Formula; Functional; Volume per atom [Å³/atom]
antiperovskite CFe3Zn; DFT (PBE); 11